DFT results

Nb2MgO4 [Pmma] was studied in r2SCAN+rVV10 with independent particles and HSE06's gap, where its variation of the optical absorption onset with polarisation equals 0.51 eV, its high-frequency dielectric constant ε_∞ in the independent-particle approximation equals 7.85, its maximum theoretical power conversion efficiency (PCE) of a solar absorber layer 500 nm thick equals 17.9 % and its absorption coefficient at 589 nm equals 0.00 per μm.
Within r2SCAN+U with independent particles and r2SCAN+U's gap, MoTiLiO4 [P4_122] is found to have a variation of the optical absorption onset with polarisation of 0.05 eV, a high-frequency dielectric constant ε_∞ in the independent-particle approximation of 5.14, an absorption coefficient at 589 nm of 0.00 per μm and a maximum theoretical power conversion efficiency (PCE) of a solar absorber layer 30 nm thick of 7.9 %.
Within r2SCAN+U with independent particles and r2SCAN+U's gap, OsFeO4 [I4_1md] is found to have a variation of the optical absorption onset with polarisation of 0.17 eV, a high-frequency dielectric constant ε_∞ in the independent-particle approximation of 12.28, an absorption coefficient at 589 nm of 31.54 per μm and a maximum theoretical power conversion efficiency (PCE) of a solar absorber layer 50 nm thick of 0.2 %.
AlCr3RhO12 [R-3] was studied in r2SCAN+U with independent particles and r2SCAN+U's gap, where its variation of the optical absorption onset with polarisation equals 0.05 eV, its high-frequency dielectric constant ε_∞ in the independent-particle approximation equals 6.89, its absorption coefficient at 589 nm equals 26.51 per μm and its maximum theoretical power conversion efficiency (PCE) of a solar absorber layer 30 nm thick equals 14.4 %.
PtGaIrSiS2 [P21] (gap: own, wavelength: 248, thickness: 500) was studied in r2SCAN with independent particles and HSE06's gap, where its variation of the optical absorption onset with polarisation equals 0.13 eV, its absorption coefficient at 248 nm equals 120.48 per μm, its maximum theoretical power conversion efficiency (PCE) of a solar absorber layer 500 nm thick equals 27.1 % and its high-frequency dielectric constant ε_∞ in the independent-particle approximation equals 13.46.
VTiLa2O6 [P2_1/c] was studied in r2SCAN+U with independent particles and r2SCAN+U's gap, where its variation of the optical absorption onset with polarisation equals 0.12 eV, its high-frequency dielectric constant ε_∞ in the independent-particle approximation equals 7.40, its absorption coefficient at 589 nm equals 0.30 per μm and its maximum theoretical power conversion efficiency (PCE) of a solar absorber layer 50 nm thick equals 14.4 %.
Ge5As4P25 [P-1] (gap: HSE06, wavelength: 589, thickness: 500) was studied in r2SCAN+rVV10 with independent particles and HSE06's gap, where its variation of the optical absorption onset with polarisation equals 1.22 eV, its absorption coefficient at 589 nm equals 8.62 per μm, its maximum theoretical power conversion efficiency (PCE) of a solar absorber layer 500 nm thick equals 24.6 % and its high-frequency dielectric constant ε_∞ in the independent-particle approximation equals 11.12.
Ge19S22 [Amm2] was studied in r2SCAN+D4 with independent particles and HSE06's gap, where its variation of the optical absorption onset with polarisation equals 1.29 eV, its maximum theoretical power conversion efficiency (PCE) of a solar absorber layer 500 nm thick equals 29.0 %, its high-frequency dielectric constant ε_∞ in the independent-particle approximation equals 7.13 and its absorption coefficient at 589 nm equals 10.76 per μm.
Within r2SCAN+U with independent particles and r2SCAN+U's gap, Fe3O4 [P41] (gap: own, wavelength: 700, thickness: 300) is found to have a variation of the optical absorption onset with polarisation of 0.04 eV, an absorption coefficient at 700 nm of 2.00 per μm, a maximum theoretical power conversion efficiency (PCE) of a solar absorber layer 300 nm thick of 21.7 % and a high-frequency dielectric constant ε_∞ in the independent-particle approximation of 6.21.
NbLaSr2N4 [P-42_1c] was studied in r2SCAN with independent particles and HSE06's gap, where its variation of the optical absorption onset with polarisation equals 0.06 eV, its high-frequency dielectric constant ε_∞ in the independent-particle approximation equals 6.45, its maximum theoretical power conversion efficiency (PCE) of a solar absorber layer 500 nm thick equals 6.7 % and its absorption coefficient at 589 nm equals 0.00 per μm.
Within r2SCAN with independent particles and HSE06's gap, Sn3Zn2Te5 [R3m] is found to have a variation of the optical absorption onset with polarisation of 0.21 eV, a high-frequency dielectric constant ε_∞ in the independent-particle approximation of 17.68, a maximum theoretical power conversion efficiency (PCE) of a solar absorber layer 30 nm thick of 9.9 % and an absorption coefficient at 589 nm of 54.92 per μm.
Within r2SCAN+U with independent particles and r2SCAN+U's gap, CuHoO3 [Pbcm] is found to have a variation of the optical absorption onset with polarisation of 0.01 eV, a high-frequency dielectric constant ε_∞ in the independent-particle approximation of 7.27, an absorption coefficient at 589 nm of 37.10 per μm and a maximum theoretical power conversion efficiency (PCE) of a solar absorber layer 30 nm thick of 15.7 %.
Within r2SCAN with independent particles and HSE06's gap, Cu2Ge2HI3 [P3m1] is found to have a variation of the optical absorption onset with polarisation of 1.63 eV, a high-frequency dielectric constant ε_∞ in the independent-particle approximation of 7.02, a maximum theoretical power conversion efficiency (PCE) of a solar absorber layer 500 nm thick of 30.0 % and an absorption coefficient at 589 nm of 2.81 per μm.
Within r2SCAN with independent particles and G0W0's gap, Sn16O31 [Fmm2] (gap: G0W0, wavelength: 589, thickness: 500) is found to have a variation of the optical absorption onset with polarisation of 0.02 eV, an absorption coefficient at 589 nm of 0.00 per μm, a maximum theoretical power conversion efficiency (PCE) of a solar absorber layer 500 nm thick of 8.3 % and a high-frequency dielectric constant ε_∞ in the independent-particle approximation of 4.38.
Sn2Zn4SeS3Cl8 [P2/c] was studied in r2SCAN+rVV10 with independent particles and HSE06's gap, where its variation of the optical absorption onset with polarisation equals 1.26 eV, its high-frequency dielectric constant ε_∞ in the independent-particle approximation equals 4.08, its maximum theoretical power conversion efficiency (PCE) of a solar absorber layer 500 nm thick equals 6.7 % and its absorption coefficient at 589 nm equals 0.00 per μm.
Within r2SCAN with independent particles and HSE06's gap, K4Pr2TeSe2S4 [P2] (gap: HSE06, wavelength: 589, thickness: 500) is found to have a variation of the optical absorption onset with polarisation of 0.12 eV, an absorption coefficient at 589 nm of 0.01 per μm, a maximum theoretical power conversion efficiency (PCE) of a solar absorber layer 500 nm thick of 9.5 % and a high-frequency dielectric constant ε_∞ in the independent-particle approximation of 5.53.
W13Mo12Se24S26 [P-6] (gap: HSE06, wavelength: 589, thickness: 500) was studied in r2SCAN with independent particles and HSE06's gap, where its variation of the optical absorption onset with polarisation equals 0.52 eV, its absorption coefficient at 589 nm equals 0.40 per μm, its maximum theoretical power conversion efficiency (PCE) of a solar absorber layer 500 nm thick equals 13.6 % and its high-frequency dielectric constant ε_∞ in the independent-particle approximation equals 11.70.
GaIn2GeS3 [P-3m1] was studied in r2SCAN with independent particles and HSE06's gap, where its variation of the optical absorption onset with polarisation equals 1.10 eV, its high-frequency dielectric constant ε_∞ in the independent-particle approximation equals 7.57, its maximum theoretical power conversion efficiency (PCE) of a solar absorber layer 500 nm thick equals 15.0 % and its absorption coefficient at 589 nm equals 2.53 per μm.
CdGeTe2 [Pnma] was studied in r2SCAN+rVV10 with independent particles and HSE06's gap, where its variation of the optical absorption onset with polarisation equals 0.06 eV, its high-frequency dielectric constant ε_∞ in the independent-particle approximation equals 11.13, its maximum theoretical power conversion efficiency (PCE) of a solar absorber layer 500 nm thick equals 20.7 % and its absorption coefficient at 589 nm equals 3.86 per μm.
Within r2SCAN+rVV10 with independent particles and HSE06's gap, LiSiB6 [Cmce] (gap: HSE06, wavelength: 350, thickness: 500) is found to have a variation of the optical absorption onset with polarisation of 0.04 eV, an absorption coefficient at 350 nm of 7.92 per μm, a maximum theoretical power conversion efficiency (PCE) of a solar absorber layer 500 nm thick of 4.6 % and a high-frequency dielectric constant ε_∞ in the independent-particle approximation of 7.80.
Within r2SCAN with independent particles and HSE06's gap, potassium dititanate [C2/m] (gap: HSE06, wavelength: 589, thickness: 500) is found to have a variation of the optical absorption onset with polarisation of 0.59 eV, an absorption coefficient at 589 nm of 0.00 per μm, a maximum theoretical power conversion efficiency (PCE) of a solar absorber layer 500 nm thick of 0.0 %, a high-frequency dielectric constant ε_∞ in the independent-particle approximation of 3.34 and an Abbe's number of 32.5.
MoNb3Na3Te8 [P6_3/mmc] was studied in r2SCAN+rVV10 with independent particles and HSE06's gap, where its variation of the optical absorption onset with polarisation equals 0.43 eV, its high-frequency dielectric constant ε_∞ in the independent-particle approximation equals 12.74, its maximum theoretical power conversion efficiency (PCE) of a solar absorber layer 500 nm thick equals 27.9 % and its absorption coefficient at 589 nm equals 30.30 per μm.
Within r2SCAN with independent particles and HSE06's gap, Cu2In2TeS3 [C2] is found to have a variation of the optical absorption onset with polarisation of 0.05 eV, a high-frequency dielectric constant ε_∞ in the independent-particle approximation of 8.40, a maximum theoretical power conversion efficiency (PCE) of a solar absorber layer 500 nm thick of 31.1 % and an absorption coefficient at 589 nm of 8.23 per μm.
Sn3ZnO4 [Fm-3m] was studied in r2SCAN with independent particles and HSE06's gap, where its variation of the optical absorption onset with polarisation equals 0.00 eV, its high-frequency dielectric constant ε_∞ in the independent-particle approximation equals 6.40, its maximum theoretical power conversion efficiency (PCE) of a solar absorber layer 500 nm thick equals 13.5 % and its absorption coefficient at 589 nm equals 1.74 per μm.